AlCo2LaO5 (space group Cc, #9)
functional: r2SCAN+U
heat of formation: -2.52 eV/atom

Ge3Ni (space group P21, #4)
functional: r2SCAN meta-GGA
crystallographic density D_x: 6.38 g/cc
formation energy with respect to competing phases: 60 meV/atom
crystal binding energy relative to isolated atoms: 4.14 eV/atom
DOS(E_F): 0.21 per eV per atom